- Hf₃N₈Sc₄Zr in #166, point defect P_N (next to 2 Hf, 3 Sc and 1 Zr), on 1 of 16 sublattice sites: r²SCAN (remark: doubtful) substitution energy 3.54 eV
- cadmium diarsenide in #98, point defect Mg_Cd, on 1 of 8 sublattice sites: HSE (remark: doubtful: it includes the strain energy of another functional's geometry) substitution energy -0.79 eV
- chalcopyrite CdSnAs2 in I-42d, P substituting for As, 1 in 20: DFT-LDA (remark: doubtful: it includes the strain energy of another functional's geometry) substitution energy 0.02 eV
- discandium carbide in #164, point defect Pb_Sc, on 1 of 18 sublattice sites: r²SCAN+SOC substitution energy 1.74 eV
- Pd2Ge in P31m, As substituting for Ge (site 2 of 2), 1 in 9: HSE (remark: doubtful: it includes the strain energy of another functional's geometry) substitution energy 0.34 eV
- Hf5Si3 in P63/mcm, Sn substituting for Si, 1 in 18: PET-OMat-S (machine-learned potential) substitution energy 1.27 eV
- BiNbO4 in P-1, Fe substituting for Bi (7-fold site), 1 in 4: GGA-PBEsol substitution energy 1.62 eV
- Rb2B2Se7 in P-1, Al substituting for B, 1 in 8: r²SCAN substitution energy -1.70 eV